optB88-vdW on rev-vdW-DF2 geometries gives an ordered monolayer of C6H6O (R-OH → RO* + H*, R = phenyl, H* on a surface anion) on pristine (111) face of Cu$_2$O (remark: this kind of calculation missed its lab check; a non-stoichiometric surface may be more stable; at one density or more, not every molecule is bonded to the surface; at one density or more, protons moved, so the layer isn't quite the equation's product; at one density or more, includes a rearrangement of the surface) a grafting density that minimizes the energy per molecule (candidates 3.23 and 4.84) of 3.23 molecules/nm².
rev-vdW-DF2 predicts that an ordered monolayer of the phosphonic acid C2H7O3P (R-PO(OH)2 → RPO3H* + ½ H2, R = ethyl) on bare Mo(110) (remark: this kind of calculation missed its lab check) has a surface density that minimises the energy per adsorbed molecule (3.58, 4.09 and 4.77 compared) of 4.77 molecules/nm².